Calculated properties

Within r2SCAN+rVV10, the reaction O-H* + O-Sn(OH)3* → (O)2Sn(OH)2* + H2O (condensation; following O-H* + SnCl4 → O-SnCl3* + HCl and then O-SnCl3* + H2O → O-SnCl2(OH)* + HCl and then O-SnCl2(OH)* + H2O → O-SnCl(OH)2* + HCl and then O-SnCl(OH)2* + H2O → O-Sn(OH)3* + HCl; the grafted Sn is bonded to one O and one OH of the surface) on OH-terminated amorphous SiO₂ (4.1 OH nm⁻²) (1.45 nm² cell) (remark: not checked against measurements; one patch of a glass that a learned potential made) is found to have an energy barrier of 0.34 eV, a backward activation energy from the adsorbed product complex of 0.68 eV and an overall ΔE‡ including the desorption step (greatest rise from any state to any that follows it) of 0.92 eV.